crystal	symmetry	system	theory	remark	result
Nb₀.₇₅W₀.₂₅S₂	No. 160	random alloy	r2SCAN+rVV10	The cell didn't keep the structure that is given, since the atoms of one kind of site moved 0.49 Å together, its atoms lie 0.40 Å (rms) from their sites and it was strained by 18%, so its values are those of a distorted form	V/N 19.2 Å3/atom
beta-Si₃N₄	No. 176	defect pair of Ge substituting for Si and Al substituting for Si	HSE06 hybrid DFT	shallow levels aren't counted	highest charge state in which the defect is stable 0 e
G-phase Zr₆Co₇Al₁₆	-	(100) facet, outermost layer 4 Al, subsurface Zr₄Co₃	r2SCAN meta-GGA	-	E_vac − E_F 4.13 eV
PtP₂O₆	No. 53	S substituting for O, Wyck. 8i, x/a = 0.11, y/b = 0.26, z/c = 0.83	r2SCAN with HSE06 band edges	-	(0/+) level relative to the valence band maximum 0.51 eV; (0/+) level's depth below the conduction band minimum 3.88 eV